DFT results

Calculations on Sr₂CaO₂ClBr [#107] with MS1 (remark: doubtful) yield a harmonic mean of the directional hole effective masses of 1.080 mₑ.

With vdW-DF-cx, we obtain for sulphuryl chloride [#43] (at 4 GPa) (remark: without LO-TO splitting) an ω_max(Γ) of 1331 cm-1.

Calculations on CuAu-ordered CuInS2 [P-4m2] (+1.5% biaxial strain in the (110) plane) with r²SCAN yield a lowest ω_opt(Γ) (< 0 if imaginary) of 65.83 cm-1.

With r²SCAN, we obtain for Pb3Hg2Se2Te3 [R3m] a crystal density of 8.660 g/cc, an average nearest-neighbor distance of 3.067 angstrom, a lattice parameter along the a axis of 4.408 angstrom, a c-axis length of 53.46 angstrom and a ⟨dNN⟩ (Hg site, 6-fold coordination) of 3.045 angstrom.

Calculations on CaMgSn [#129] with PET-OMAD-S (machine-learned potential) yield a VRH shear modulus G of 25.63 GPa, a VRH Young's modulus of 63.19 GPa, a second-order elastic constant C11 of 76.64 GPa, a second-order elastic constant C12 of 13.14 GPa, a second-order elastic constant C13 of 26.40 GPa and a second-order elastic constant C33 of 69.89 GPa.

Calculations on PdIn [#221] (-1.6% uniaxial strain along [110]) with SevenNet-l3i5 (machine-learned potential) yield a lowest ω_opt(Γ) (< 0 if imaginary) of 121.0 cm-1.

With SevenNet-l3i5 (machine-learned potential), we obtain for Ca₄Cu₄Sb₃As [#107] an incompressibility of 42 GPa.

Calculations on ZrCu₂Pb₂ [#139] (on the lattice of ZrCu2Ge2) with GGA-PBEsol (remark: without LO-TO splitting) yield an ω_max(Γ) of 308 cm-1.